Simulation summary

gaseous Ni(CO)2(NCMe)⁺, doublet, rearranged, cation of: (acetonitrile)dicarbonylnickel | ωB97X-D3(BJ) | zero-point energy: 1.703 eV
hexagonal wurtzite AlN(0001) slab between the Ti-terminated (111) surfaces of two TiN electrodes shorted together, 8 cation planes thick, rock-salt TiN strained to fit the film, abrupt single-domain model, with 1/3 N removed for each outermost cation at its top interface, polarized toward the top interface | LDA on r²SCAN+rVV10 geometries (remark: not checked against measurements; includes any change in the interface's reconstruction) | energy change from the stoichiometric interface (relative to N2 at 0 K, uncorrected): 4.13 eV per N removed
hydrogen-terminated 4H-SiC(112̄0) surface, reaction Cl(g) + H* → HCl(g) (abstraction by a radical) at a surface Si atom, 1.07 nm² cell | HSE06-D3(BJ)//r²SCAN+rVV10 (remark: r2SCAN+rVV10 missed its lab check on barriers; a barrierless path may exist; a lower path may exist; other bonds change too) | activation barrier from the start of the path: 0.43 eV | apparent barrier referenced to separated reactants: -0.43 eV | E_a,rev (from adsorbed products): 0.63 eV | energetic span of the reaction path, desorption included (largest rise from any state to a later one): 0.45 eV
exchange reaction ReF₆(g) + TiCl₄(g) → ReClF₅(g) + TiCl₃F(g) | PBE0-D3(BJ)//ωB97X-D3(BJ) (remark: not checked against measurements; strong spin-orbit coupling is left out) | enthalpy of reaction at 298 K: -17.5 kJ mol⁻¹
beryllium and hafnium co-doped zinc blende GaN, 12.5 at.% Be and 12.5 at.% Hf on the cation sublattice, stress-free, one quasi-random Ga36Be6Hf6N48 cell | r²SCAN (remark: not checked against measurements) | energy relative to the wurtzite phase: 5.6 meV per formula unit
the gas-phase oxidative addition Cu(hfac) + NH3 → CuH(hfac)(NH2), hfac: hexafluoroacetylacetonate | PBE0-D3(BJ)//ωB97X-D3(BJ) (remark: the same calculation in ωB97M-V missed its lab check on transition metals' reaction enthalpies; a species has a lower, rearranged form; a species is a high-lying triplet, not what would really form) | enthalpy of reaction at 298 K: 195.3 kJ mol⁻¹
a-SiO₂ at a surface coverage of 4.1 OH/nm², reaction O-H* + O-GeMe3* → (O)2GeMe2* + CH4 (later ligand exchange; following O-H* + GeMe4 → O-GeMe3* + CH4; the grafted Ge is bonded to one O of the surface), 1.45 nm² cell | r²SCAN+rVV10 (remark: not checked against measurements; one patch of a glass that a learned potential made) | reaction energy to the separated products: -0.22 eV | ΔE to the adsorbed products (before desorption): -0.35 eV | desorption energy of the gas-phase product: 0.12 eV
β-Si₃N₄(0001) (θ_F = 6.0 nm⁻², θ_NH = 6.0 nm⁻²), reaction Si* + F* + SiBr4(g) → SiBr* + SiFBr3(g) at a top Si atom (originally bonded to 3 N and 1 F), 1.50 nm² cell | HSE06-D3(BJ)//r²SCAN+rVV10 (remark: not checked against measurements) | ligand uptake energy (negative = exothermic): 0.10 eV
one H atom on free-standing monolayer h-BN with a 21.8° tilt grain boundary of pentagons and heptagons containing B–B bonds, the relaxed defect's two sides differ, and one is called the upper | r²SCAN+rVV10 (remark: r2SCAN+rVV10 missed the one such barrier measured) | energy at the permeation saddle point (free-atom limit taken as zero): 0.14 eV | E_TS for penetration relative to ½ H₂: 2.47 eV | ΔE_TS (permeation, pristine-sheet adatom reference): 0.22 eV
rutile TiO₂ in #136, Ga dopant on a Ti site adjacent to a Ga dopant on a Ti site (Ga(Ti)–Ga(Ti)), charge -1, spin 1/2, about C2 symmetry, nucleus: Ga with 6 O at 1.93 to 2.04 Å, part of the defect, 2.04 Å from the atom with the most spin, mean of 2 alike | HSE (remark: this charge is never the stable one; the isotropic part lacks core polarization) | principal value of A(⁶⁹Ga) closest to zero: -52.7 MHz | middle principal value of A(⁶⁹Ga) by magnitude: -53.1 MHz | ⁶⁹Ga A-tensor eigenvalue of largest magnitude: -55.2 MHz
HfZrO₄ (hafnium zirconium oxide) in #7, Y dopant on a Hf site adjacent to a La dopant on a Hf site (Y(Hf)–La(Hf)), polar orthorhombic phase, Hf and Zr in alternate (001) planes, charge -1, spin 1/2, about C1 symmetry, nucleus: Hf with 7 O at 2.05 to 2.19 Å, 3.12 Å from the atom with the most spin | PBEsol on HSE06 geometries (remark: this charge is never the stable one; the isotropic part lacks core polarization) | ¹⁷⁷Hf isotropic hyperfine parameter a_iso: -7.57 MHz | dipolar ¹⁷⁷Hf hyperfine coupling constant T (A∥ = a_iso + 2T): -0.23 MHz
zinc-blende GaAs in F-43m, Ga on As's site next to N on As's site, charge -1, Cs symmetry, local vibrational mode: the 3rd highest of 3 | r²SCAN (remark: a nearby empty level may soften the modes too much; the cell may be too small) | isotopic shift in harmonic frequency on replacing the defect's ¹⁴N with ¹⁵N: -14.0 cm^-1
Ga vacancy near the interface of a HfO₂ layer on a GaN(0001) substrate, 6.1 Å into the GaN from interface 1, the Ga face, (0001), of GaN against HfO2, at a site bonded to 4 N | HSE (remark: one site in one model; a metastable level; this method missed its lab check) | vertical trap level above E_V of GaN, charge state -1 → -2: 2.36 eV | Franck-Condon shift in the final state of the -1 → -2 charge transition: 0.62 eV | vertical trap level above E_V of GaN, charge state -2 → -1: 1.14 eV | Franck-Condon shift in the final state of the -2 → -1 charge transition: 0.59 eV | ΔQ (-1/-2): 2.0 amu^½ Å
[Ga(C₃H₂O₄)₃]³⁻ dissolved in water, octahedral, singlet, ligand bound by 6 carboxyl O; ligand, in any protonation state: malonate | B3LYP-D4/C-PCM with no outer waters | d_min(Ga–O_carboxyl): 1.982 Å | Ga–O(ligand carboxyl) bond length (max.): 1.987 Å
gas-phase dissociative electron attachment e⁻ + PdF(hfac) → Pd(hfac) + F⁻, hfac: hexafluoroacetylacetonato | ωB97M-V//ωB97X-D3(BJ) (remark: not checked against measurements) | thermochemical threshold E_th(0 K): -0.24 eV
B-Ta₂O₅ in #15, Pd dopant on a Ta site (Pd(Ta)) | DD-RSH-CAM (remark: a charge may not be stable) | emission FWHM at 300 K for electron capture in charge state -1: 0.83 eV